Calculated properties

Compound & Space group & System & Method & Heat of formation [eV/atom] \\
\hline
Cs16IF15 & Fm-3m & - & DFT (r2SCAN) & -2.7 \\
TiNb3O6 & R-3 & - & r2SCAN+rVV10 & -2.8 \\
Ta24Al6C18Cl & P-62m & spin-restricted & DFT (r2SCAN) & -0.6 \\
Cd11Zn4TaTe16 & Cm & - & r2SCAN+rVV10 & -0.4 \\